Simulation summary

We ran M08-HX on Na₃AsS₄ (sodium thioarsenate) [Pmn2₁, no. 31] and found that its median of the optical transition energies is 10.37 eV. When TaWN [P4/nmm, no. 129] is calculated with PBEsol, the bulk modulus B is 344 GPa. When Al substituting for Ge in YGe [Pnma] (1 in 16) is calculated with r2SCAN, the substitution energy E_sub is 0.72 eV. When Nb substituting for S in tavorite LiFeSO4F [P-1] (1 in 4) is calculated with HSE06, the computed ε(lowest unoccupied) − ε(highest occupied) is 0.160 eV, the net μ_spin per cell is 1 μ_B and the highest spin magnetic moment among all atomic sites is 4.118 μ_B. When Ga on the Si site in SiTe₂ (silicon ditelluride) [C2/c, no. 15] (on 1 of 12 sublattice sites) is calculated with r2SCAN+D3(BJ), the cell parameter a is 11.39 angstrom, the cell length b is 6.820 angstrom, the lattice parameter c is 6.457 angstrom, the average distance from the dopant site to its 4 nearest neighbors is 2.623 angstrom and the ΔV_atom/V_atom is -0.932 %. We ran r2SCAN+rVV10 on a neutral S vacancy (site 1 of 2) in CsScS2 [R3m] (28-atom cell) (remark: doubtful: the moment doesn't fit the electron count, so bands are partly filled on this k-mesh) and found that its computed largest energy gap near the Fermi level is 1.762 eV and its computed ε(lowest unoccupied) − ε(highest occupied) is 0.000 eV. We ran PET-OMat-S (machine-learned potential) on the (112̄0) surface of ZrNb₂CrC₄ [R3m, no. 160] (thickness t = 6.3 Å) and found that its surface energy is 2.55 J/m². We ran PBEsol on Ti₄Pd₂SiGe₃ [Amm2, no. 38] and found that its ΔH_f is -0.73 eV atom⁻¹. When Ni on the vanadium site in VN (vanadium nitride) [I4₁md, no. 109] (on 1 of 18 sublattice sites) is calculated with r2SCAN, the net μ_spin per cell is 0.953 μ_B and the highest spin magnetic moment among all atomic sites is 0.176 μ_B. We ran r2SCAN+SOC on S substituting for As in CuAsTe3 [P21] (1 in 8) (remark: doubtful: it includes the strain energy of another functional's geometry) and found that its substitution energy E_sub is 0.22 eV. We ran r2SCAN+D3(BJ) on neutral interstitial Te in Hf₄Se₇Te [P3m1, no. 156] (36-atom simulation cell, with respect to the elemental phases) and found that its energy of formation is 2.47 eV. When Rb₅AuO₂Te [P4/mmm, no. 123] is calculated with r2SCAN, the ΔH_f is -1.18 eV atom⁻¹.